Computed values

Calculations on α-cristobalite SiO2(101), reconstructed and bearing NH2, with 2.5 HF nm⁻² adsorbed (1.63 nm² slab cell) with HSE06//r2SCAN+rVV10 (remark: the surface is metastable, as it has a lower form) yield a valence band maximum of the slab's upper half relative to vacuum of -6.87 eV and a vacuum-referenced CBM projected on the upper half of the slab of -0.80 eV.
With r2SCAN+rVV10, we obtain for a freestanding (211)-oriented antipolar Pbca HfO2 thin film with a thickness of 5 cation layers (indexing cell 10.0 Å × 5.2 Å × 5.0 Å, O-to-NH substitution density of 4 per 89 Å² per side) (remark: not checked against measurements) a surface energy σ (mean of both faces, relative to the crystal and free NH3 and H2O at 0 K) of 2.38 J m-2, an energy with respect to the bulk monoclinic (P21/c) phase and isolated NH3 and H2O molecules at 0 K of 689.9 meV per cation, a ΔE_bulk of the parent phase relative to the m-phase (P21/c) of 24.0 meV per cation and a substitution energy relative to the clean slab, per O replaced by NH, with NH3 as reactant and H2O as by-product (negative if exothermic) of 1.042 eV.
With RPBE//rev-vdW-DF2, we obtain for the elementary step Mo(NH3)P(PF3)* → MoP(PF3)* + NH3* on the Mo/N termination of β-Mo2N(001) (remark: this method puts whole depositions too far uphill; the program warned about an electronic state) an energy change of the surface reaction, each species adsorbed on its own of 0.16 eV.
With HSE06 on r2SCAN geometries, we obtain for interstitial Cu at the threading screw (c-type) dislocation in GaN (P6_3mc, hexagonal) (screw dislocation, b = [0001], line parallel to b, lowest-energy core configuration found, 1 defect per 10.4 Å of dislocation length) (remark: the same calculation in r2SCAN missed its lab check in Si) a defect–dislocation interaction energy at defect charge q = +1, with attraction counted as positive of 3.18 eV.
Calculations on an O vacancy near the interface of SiO2 on a Si0.5Ge0.5(001) layer strained to the Si lattice (5.7 Å into the amorphous SiO2 from interface 1, total charge 0, reaction: Si-Si + a free H atom → Si• + H-Si, or a bridge of H) with LC-ωPBE + transition-state theory with a kT/h prefactor (remark: one path at one site in one model; not checked against measurements) yield a log10 of the ZPE-corrected reverse rate constant in s⁻¹ at 125 °C of -14.0 and a log10 of the ZPE-corrected reverse rate constant in s⁻¹ at 400 °C of -2.8.
With LAK on r2SCAN geometries, we obtain for an O atom (bonded to 2 In and 2 Zn; 2.65 Å from the defect) at an O vacancy with one H 2.1 Å away (charge -1; as H on metal; the missing O was bonded to 2 In and 2 Zn; the metals nearest to the vacant site are Zn at 1.7 Å, In at 2.0 Å, Zn at 2.3 Å, In at 2.6 Å and Zn at 2.6 Å) in amorphous In-Zn mixed oxide with a molar In-to-Zn ratio of 1:3 (remark: such values missed their lab check; a learned potential made the glass; it may ionize in a larger cell; metals trap two of the electrons, and in HSE06 such forms are almost never as stable as charge +1) a NQCC C_Q for ¹⁷O of -2.64 MHz.
With ωB97M-V//ωB97X-D3(BJ), we obtain for the gas-phase dissociation Se(OiPr)2⁺ → Se(OiPr) + OiPr⁺ (rearranged) (remark: not checked against measurements) a ΔE of dissociation at 0 K of 0.18 eV.
Calculations on antipolar Hf0.5Zr0.5O2, orthorhombic, SG 61 (Pbca) (film constrained in plane to the (011) net of the polar phase, biaxially strained by +3%, own lowest-energy orientation, alloy modeled by one Hf16Zr16O64 SQS) with r2SCAN+rVV10 (remark: not checked against measurements) yield a relative energy with respect to the ferroelectric Pca2_1 film of 5.0 meV per formula unit.
Calculations on a Cl atom (bonded to Mo; accepting 2 H bonds from O; one of 4 alike) of intact adsorbed MoCl5 on amorphous Al2O3 surface at a coverage of 7.2 OH per nm² (adsorbed at an areal density of 0.90/nm²) with r2SCAN on r2SCAN+rVV10 geometries (remark: one small patch, and a learned potential made the glass; the surface is metastable, as it has a lower form) yield a net Bader charge of the chlorine atom in the ground state of -0.51 e, a Bader charge of Cl with the core hole (hole charge included) of 0.07 e, an adsorbate Bader electron gain in the core-hole state (overstates charge transfer) of 0.17 and a range of initial-state Cl 2p3/2 core-level shifts among like atoms (max − min) of 0.30 eV.
Calculations on the reaction SiCl3CH3(g) → SiCl2CH3* + Cl* (dissociative adsorption) at the two atoms of one dimer (bare Si and bare Si) on otherwise H-covered 3C-SiC(001)-2×1 (1.52 nm² cell) with HSE06-D3(BJ)//r2SCAN+rVV10 (remark: not checked against measurements) yield an E_ads of the unreacted molecule (negative = bound) of -0.79 eV and an energy of reaction, from isolated reactants to product of -3.23 eV.
Calculations on a rutile TiO2 supercell (16 formula units) with 2 Ga and 1 W substituting for Ti atoms (energetically lowest arrangement found, zero-stress geometry, Fmm2, a_rutile ≤ b_rutile, monodomain at 0 K, strain-clamped) with DFT (PBEsol) (remark: the same calculation in r2SCAN+rVV10 missed its lab check; a very soft mode makes the permittivity uncertain along one axis; functionals disagree over twofold along one direction; the cell is polar, so this may be a frozen ferroelectric's response; undoped rutile TiO2 comes out much too soft) yield a mean static relative permittivity of 570, a static κ along the a axis of 630, a total (electronic + ionic) dielectric constant along b of 630 and a static relative permittivity along the c axis of 435.
Calculations on one In adatom at the A step of Hf(0001), the step with a square microfacet with DFT (PBEsol) yield a nearest-neighbor Hf distance at the step foot of 2.99 Å and an absolute Hirshfeld spin moment at the foot of the step of 0.00 Bohr magnetons.